DFT results

| formula | space group | case | functional | result |
|---|---|---|---|---|
| WC-type TeZr | - | (11-20) facet, slab thickness = 3.8 Å | PBEsol | average DOS within approximately ±0.2 eV of the Fermi level 1.445 states/eV per atom |
| VPt3 | Pm-3m | (111) surface, 9.1 Å film | r²SCAN | average DOS within approximately ±0.2 eV of the Fermi level 0.998 states/eV per atom; degree of spin polarisation around E_F 37.55 %; maximum site-projected spin moment 1.847 Bohr magnetons |